DFT results

compound & space group & system & method & result & measured \\
\hline
monoclinic K$_2$Ta$_3$Se$_9$ & No. 8 & - & DFT (r2SCAN) & ρ 5.15 g/cc; ΔE vs. competing phases 26 meV per atom; cohesive energy 4.39 eV per atom; density of states at the Fermi level 0.18 per eV per atom & - \\
hexagonal ordered Cs$_{0.5}$K$_{0.5}$O & No. 189 & - & DFT (r2SCAN) & ρ 3.95 g/cc; ΔE vs. competing phases 36 meV per atom; cohesive energy 2.93 eV per atom & - \\
orthorhombic perovskite strontium hafnium oxide & No. 62 & - & DFT-PBE & ρ 7.48 g/cc; ΔE vs. competing phases -45 meV per atom; cohesive energy 6.81 eV per atom & density = 7.6 g/cm³ (orthorhombic perovskite) \\
triclinic Li$_3$Fe$_3$Te$_2$O$_{12}$ & No. 1 & - & DFT (r2SCAN) & ρ 4.99 g/cc; ΔE vs. competing phases 23 meV per atom; cohesive energy 4.47 eV per atom & - \\
tetragonal MgRuVO$_6$ & No. 113 & - & DFT (r2SCAN) & ρ 4.86 g/cc; ΔE vs. competing phases 70 meV per atom; cohesive energy 5.34 eV per atom & - \\
orthorhombic PaPt$_2$Ga & No. 62 & - & DFT (r2SCAN) & ρ 15.30 g/cc; ΔE vs. competing phases 49 meV per atom; cohesive energy 6.10 eV per atom; density of states at the Fermi level 0.81 per eV per atom & - \\
orthorhombic V$_3$OF$_5$ & No. 31 & - & DFT (r2SCAN) & ρ 4.13 g/cc; ΔE vs. competing phases -5 meV per atom; cohesive energy 5.38 eV per atom & - \\
Zr2IBrCl2 & P-1 & - & r2SCAN+rVV10 & ρ 4.96 g/cc; ΔE vs. competing phases 60 meV per atom; cohesive energy 4.52 eV per atom & - \\
monoclinic Rb$_2$Cu$_2$Hf$_5$Te$_{10}$ & No. 12 & no spin & DFT (r2SCAN) & ρ 6.12 g/cc; cohesive energy 4.23 eV per atom; density of states at the Fermi level 0.296 per eV per atom & - \\
hexagonal Zr$_6$FeSn$_2$ & No. 189 & no spin & DFT (r2SCAN) & ρ 7.25 g/cc; cohesive energy 5.41 eV per atom; density of states at the Fermi level 1.069 per eV per atom & - \\
orthorhombic LaPt$_2$Be & No. 63 & - & DFT (r2SCAN) & ρ 12.15 g/cc; cohesive energy 5.87 eV per atom; density of states at the Fermi level 0.441 per eV per atom & - \\
cubic Zr$_3$Ni$_4$Sb$_4$ & No. 215 & - & DFT (r2SCAN) & ρ 7.44 g/cc; cohesive energy 4.88 eV per atom & - \\
AlV3O6 & R3 & - & r2SCAN+rVV10 & ρ 4.79 g/cc; ΔE vs. competing phases 33 meV per atom; cohesive energy 6.40 eV per atom & - \\
orthorhombic Mn$_5$Be$_2$CN & No. 25 & - & r2SCAN+rVV10 & ρ 5.17 g/cc; cohesive energy 4.31 eV per atom; density of states at the Fermi level 0.34 per eV per atom & - \\
cubic cadmium hexafluorozirconate & No. 225 & - & DFT-PBE & ρ 3.37 g/cc; ΔE vs. competing phases -51 meV per atom; cohesive energy 4.92 eV per atom & - \\
tetragonal BiSnO$_2$Br & No. 107 & - & r2SCAN+rVV10 & ρ 7.36 g/cc; ΔE vs. competing phases 49 meV per atom; cohesive energy 3.98 eV per atom & - \\
cubic LiLaPdPb & No. 216 & - & DFT-PBE & ρ 8.64 g/cc; ΔE vs. competing phases 18 meV per atom; cohesive energy 3.75 eV per atom & - \\
tetragonal rubidium sulphide & No. 141 & - & r2SCAN+rVV10 & ρ 2.09 g/cc; cohesive energy 2.64 eV per atom & Rb2S (Fm-3m): density = 2.91 g/cm³ (293 K), cohesive energy = 191.1 kcal/mol (experimental atomization energy per formula unit) \\
hexagonal NiWN$_2$ & No. 194 & - & DFT (r2SCAN) & ρ 11.81 g/cc; cohesive energy 5.81 eV per atom; density of states at the Fermi level 0.017 per eV per atom & - \\
trigonal SrFe$_2$O$_6$ & No. 162 & - & DFT (r2SCAN) & ρ 4.44 g/cc; ΔE vs. competing phases -40 meV per atom; cohesive energy 4.91 eV per atom & - \\
zircon-type ErCrO$_4$ & - & - & r2SCAN+U & ρ 6.12 g/cc; ΔE vs. competing phases -12 meV per atom & - \\
hexagonal BaVO$_3$ & No. 194 & - & r2SCAN+U & ρ 5.70 g/cc & - \\
CsCl-type cadmium(II) sulfide & - & - & DFT-PBE & ρ 6.05 g/cc; ΔE vs. competing phases 646 meV per atom; cohesive energy 1.91 eV per atom; density of states at the Fermi level 0.81 per eV per atom & CdS (P63mc): cohesive energy = 538 kJ/mol (heats of formation); CdS (hexagonal, P63mc): density = 4.82 g/cm³ (298 K) \\
orthorhombic GdPdPt & No. 62 & - & DFT (r2SCAN) & ρ 12.74 g/cc; ΔE vs. competing phases 88 meV per atom; cohesive energy 5.57 eV per atom; density of states at the Fermi level 0.36 per eV per atom & - \\